r2SCAN+rVV10 predicts that monoclinic Hf0.25Zr0.75O2, space group P21/c, with Si substituted on 3.12% of the cation sublattice (stress-free, Zr24Hf7SiO64 SQS supercell, one configuration) has an effective number of nearest neighbors of O of 3.3 and a mean interatomic distance from O to its bonded neighbors of 2.107 Å.

r2SCAN+rVV10 gives polar orthorhombic (Pca21) ZrO2 with La on 6.25% of the cation sites and Nb on 6.25% of the cation sites (clamped to the polar phase's (001) plane at +2% biaxial strain, in its own lowest orientation, one quasi-random Zr28La2Nb2O64 cell) an effective number of nearest neighbors of O of 3.2 and a mean interatomic distance from O to its bonded neighbors of 2.146 Å.

r2SCAN+rVV10 predicts that polar orthorhombic (Pca21) Hf0.5Zr0.5O2 with Sr on 3.12% of the cation sites and compensating vacancies on 1.56% of the O sites (clamped to the polar phase's (001) plane at +1% biaxial strain, in its own lowest orientation, one quasi-random Zr16Hf15SrO63 cell) has an effective number of nearest neighbors of O of 3.3 and a mean interatomic distance from O to its bonded neighbors of 2.140 Å.

r2SCAN+rVV10 gives orthorhombic antipolar ZrO2 (space group No. 61, Pbca) containing magnesium on 3.12% and niobium on 6.25% of its cation sites (stress-free, Zr29Nb2MgO64 SQS supercell, one configuration) an effective number of nearest neighbors of O of 3.4 and a mean interatomic distance from O to its bonded neighbors of 2.138 Å.

r2SCAN+rVV10 predicts that polar o-Hf0.25Zr0.75O2 with 6.25% of the cations replaced by Al and 1.56% of the O sites left vacant as compensation (stress-free, Zr23Hf7Al2O63 SQS supercell, one configuration) has an effective number of nearest neighbors of O of 3.3 and a mean interatomic distance from O to its bonded neighbors of 2.115 Å.

r2SCAN+rVV10 gives polar o-ZrO2 co-doped on the cation sublattice with Al (3.12%) and V (3.12%) (stress-free, Zr30AlVO64 SQS supercell, one configuration) an effective number of nearest neighbors of O of 3.2 and a mean interatomic distance from O to its bonded neighbors of 2.114 Å.

r2SCAN+rVV10 predicts that P42/nmc-phase Hf0.5Zr0.5O2 whose cation sites are 3.12% Sc and whose anion sites are 1.56% F (stress-free, Zr16Hf15ScO63F SQS supercell, one configuration) has an effective number of nearest neighbors of O of 3.3, a mean interatomic distance from O to its bonded neighbors of 2.146 Å, an effective number of nearest neighbors of F of 2.9 and a mean interatomic distance from F to its bonded neighbors of 2.216 Å.

r2SCAN+rVV10 predicts that Ba-substituted Pbca Hf0.5Zr0.5O2 (antipolar orthorhombic), Ba/(all cations) = 3.12%, compensating O vacancy site fraction = 1.56% (film constrained in plane to the (001) net of the polar phase, biaxially strained by +3%, own lowest-energy orientation, alloy modeled by one Zr16Hf15BaO63 SQS) has an effective number of nearest neighbors of O of 3.3 and a mean interatomic distance from O to its bonded neighbors of 2.153 Å.

r2SCAN+rVV10 gives Ba-doped monoclinic Hf0.5Zr0.5O2 (P21/c) with Ba on 6.25% of cation sites and charge-compensating vacancies on 3.12% of O sites (film constrained in plane to the (111) net of the polar phase, biaxially strained by 0%, own lowest-energy orientation, alloy modeled by one Hf15Zr15Ba2O62 SQS) an effective number of nearest neighbors of O of 3.1 and a mean interatomic distance from O to its bonded neighbors of 2.126 Å.

r2SCAN+rVV10 gives polar orthorhombic (Pca21) HfO2 with Ca on 3.12% of the cation sites and W on 3.12% of the cation sites (stress-free, one quasi-random Hf30CaWO64 cell) an effective number of nearest neighbors of O of 3.3 and a mean interatomic distance from O to its bonded neighbors of 2.122 Å.

r2SCAN+rVV10 gives wz-Zn0.67Mg0.33O with Sc and compensating vacancies on 8.33% and 4.17% of the cation lattice sites, respectively (stress-free, Zn26Mg16Sc4O48 SQS supercell, one configuration) an effective number of nearest neighbors of O of 3.8 and a mean interatomic distance from O to its bonded neighbors of 1.973 Å.

r2SCAN+rVV10 gives Be-substituted Pbca Hf0.5Zr0.5O2 (antipolar orthorhombic), Be/(all cations) = 3.12%, compensating O vacancy site fraction = 1.56% (film constrained in plane to the (001) net of the polar phase, biaxially strained by +2%, own lowest-energy orientation, alloy modeled by one Zr16Hf15BeO63 SQS) an effective number of nearest neighbors of O of 3.3 and a mean interatomic distance from O to its bonded neighbors of 2.117 Å.

r2SCAN+rVV10 gives Hf0.5Zr0.5O2:Sc,Cl (antipolar Pbca, Sc = 6.25% of cations, Cl = 3.12% of anions) (stress-free, Hf15Zr15Sc2O62Cl2 SQS supercell, one configuration) an effective number of nearest neighbors of O of 3.4, a mean interatomic distance from O to its bonded neighbors of 2.141 Å, an effective number of nearest neighbors of Cl of 3.2 and a mean interatomic distance from Cl to its bonded neighbors of 2.492 Å.

r2SCAN+rVV10 predicts that Ga-doped Pbcn Hf0.75Zr0.25O2 (6.25 cat.% Ga) with compensating O vacancies on 1.56% of O sites (stress-free, Hf23Zr7Ga2O63 SQS supercell, one configuration) has an effective number of nearest neighbors of O of 2.9 and a mean interatomic distance from O to its bonded neighbors of 2.073 Å.

r2SCAN+rVV10 predicts that Ce-substituted Pca2₁ Hf0.5Zr0.5O2, 6.25% of cation sites (film constrained in plane to the (001) net of the polar phase, biaxially strained by +3%, own lowest-energy orientation, alloy modeled by one Hf15Zr15Ce2O64 SQS) has an effective number of nearest neighbors of O of 3.3 and a mean interatomic distance from O to its bonded neighbors of 2.154 Å.

r2SCAN+rVV10 gives Na-Sc co-doped h-BN-like ZnO (8.33% Na, 8.33% Sc of cation sites), constrained to be planar (stress-free, Zn40Na4Sc4O48 SQS supercell, one configuration) an effective number of nearest neighbors of O of 4.4 and a mean interatomic distance from O to its bonded neighbors of 2.040 Å.

r2SCAN+rVV10 predicts that Gd-substituted Pbca Hf0.25Zr0.75O2 (antipolar orthorhombic), Gd/(all cations) = 6.25%, compensating O vacancy site fraction = 1.56% (stress-free, Zr23Hf7Gd2O63 SQS supercell, one configuration) has an effective number of nearest neighbors of O of 3.4 and a mean interatomic distance from O to its bonded neighbors of 2.147 Å.

r2SCAN+rVV10 predicts that Na-In co-doped h-BN-like ZnO (4.17% Na, 4.17% In of cation sites), constrained to be planar (stress-free, Zn44Na2In2O48 SQS supercell, one configuration) has an effective number of nearest neighbors of O of 4.4 and a mean interatomic distance from O to its bonded neighbors of 2.035 Å.